Simulation summary

In2SbSe in P4/mmm by r2SCAN+rVV10, from the Fermi surface → mean plasma frequency 5.85 eV
BaCuP in P63/mmc by r2SCAN, from the Fermi surface → mean plasma frequency 1.43 eV
GaSnBi in I4mm by r2SCAN+rVV10, from the Fermi surface → mean plasma frequency 9.00 eV
Nb3Mo2 in P-3m1 by r2SCAN+rVV10, from the Fermi surface → mean plasma frequency 6.50 eV
Sc3TiN4 in Pm-3m by r2SCAN, from the Fermi surface → mean plasma frequency 4.40 eV
Ge2AsTe6 in C2/c by r2SCAN+rVV10, from the Fermi surface → mean plasma frequency 2.58 eV
Ti6Al2C in Fm-3m by r2SCAN, from the Fermi surface → mean plasma frequency 1.97 eV
MoAl4 in Cmmm by r2SCAN, from the Fermi surface → mean plasma frequency 5.15 eV
FeSi-type PtAl by r2SCAN, from the Fermi surface → mean plasma frequency 2.91 eV
SrAlGe in P-6m2 by r2SCAN, from the Fermi surface → mean plasma frequency 4.07 eV
MoBe in Cmcm by r2SCAN, from the Fermi surface → mean plasma frequency 3.04 eV
Y3Ga3Si in Imm2 by r2SCAN, from the Fermi surface → mean plasma frequency 3.21 eV
Ni6GeSb in P-6m2 by r2SCAN, from the Fermi surface → mean plasma frequency 4.53 eV
ScRu2P2 in I4/mmm by r2SCAN, from the Fermi surface → mean plasma frequency 4.38 eV
Ca2Pd3Au in R-3m by r2SCAN, from the Fermi surface → mean plasma frequency 4.26 eV
ZrCuGe in Pnma by r2SCAN, from the Fermi surface → mean plasma frequency 3.14 eV
cubic Laves phase YPt2 by r2SCAN, from the Fermi surface → mean plasma frequency 3.74 eV
Ir2TiAl in I4/mmm by r2SCAN, from the Fermi surface → mean plasma frequency 3.77 eV
YPt5Al2 in I4/mmm by r2SCAN, from the Fermi surface → mean plasma frequency 4.10 eV
Hf3Ir in I-42m by r2SCAN+rVV10, from the Fermi surface → mean plasma frequency 1.82 eV
Ba2TaO4 in I4/mmm by r2SCAN, from the Fermi surface → mean plasma frequency 3.34 eV
η-W4Ni2C by r2SCAN, from the Fermi surface → mean plasma frequency 3.58 eV
LiCa3Sb in Cmcm by r2SCAN, from the Fermi surface → mean plasma frequency 2.59 eV
Hf2CP in P63/mmc by r2SCAN, from the Fermi surface → mean plasma frequency 4.57 eV
MgTi3Ni4 in R-3m by r2SCAN, from the Fermi surface → mean plasma frequency 2.92 eV
AcNi2Si2 in C2/c by r2SCAN, from the Fermi surface → mean plasma frequency 3.40 eV
Bi2SbSe4 in C2/m by r2SCAN+rVV10, from the Fermi surface → mean plasma frequency 2.67 eV
SrBi2 in Cmcm by r2SCAN+rVV10, from the Fermi surface → mean plasma frequency 4.47 eV
SrPtCd4 in P-6m2 by r2SCAN, from the Fermi surface → mean plasma frequency 5.44 eV
MoP2 in Cmc21 by r2SCAN+rVV10, from the Fermi surface → mean plasma frequency 2.11 eV
Ta2Se3 in P21/m by r2SCAN, from the Fermi surface → mean plasma frequency 2.03 eV
Nb4Ni3 in P6/mmm by r2SCAN, from the Fermi surface → mean plasma frequency 4.40 eV